Calculated properties

At the r2SCAN level, RbLiCu2S3 (rubidium lithium copper sulfide) (Ama2, #40) shows a formation energy of -0.79 eV/atom.
At the r2SCAN level, Ba5AgSb3 (barium silver antimonide) (P6_3/mcm, #193) shows a formation energy of -1.11 eV/atom.
At the r2SCAN level, Au2NbSe2 (gold niobium selenide) (Pm, #6) (spin-paired calculation) shows a formation energy of -0.47 eV/atom.
According to HSE06, ordered K1.5Na0.5O (P4/nmm, #129) has a formation energy of -0.99 eV/atom.
At the optB86b-vdW level, (PHICl)(PHI2) (P1, #1) shows a formation energy of -0.16 eV/atom.
At the r2SCAN level, LaBe2P2 (lanthanum beryllium phosphide) (I4/mmm, #139) shows a formation energy of -0.86 eV/atom.
According to HSE06, Na2C2O5 (Imm2, #44) has a formation energy of -1.64 eV/atom.
At the PBE level, BeNb2O4 (beryllium niobium oxide) (Pmc2_1, #26) shows a formation energy of -2.33 eV/atom.
According to r2SCAN, LuCoGe3 (lutetium cobalt germanide) (Cmmm, #65) has a formation energy of -0.43 eV/atom.
At the r2SCAN level, GdAu2Si2 (gadolinium gold silicide) (I4/mmm, #139) shows a formation energy of -0.60 eV/atom.
At the r2SCAN+rVV10 level, AlHAsO4(OH) (Cc) shows a formation energy of -1.84 eV/atom.
As measured, Li2BeCl4 (phase not stated) has a formation enthalpy of -1320 kJ/mol (298 K). According to r2SCAN, Li2BeCl4 (lithium beryllium chloride) (Fd-3m, #227) has a formation energy of -1.86 eV/atom.